* hydroxylated monoclinic ZrO2(-111) with 4.5 bridging OH nm⁻², reaction Zr(NMe2)4 → Zr(NMe2)3* + NMe2* (Zr(NMe2)4 = tetrakis(dimethylamido)zirconium) at a full inhibitor layer of acetic acid (bound by AcOH + OH* → C2H3O2* + H2O; 4.5 per nm²), less one molecule per cell,, 1.33 nm² surface unit cell: rev-vdW-DF2//r²SCAN+rVV10 (remark: not checked against measurements; in the adsorbed product the ligand only bridges to the surface) ΔEr for forming the adsorbed products from the non-interacting reactants 0.24 eV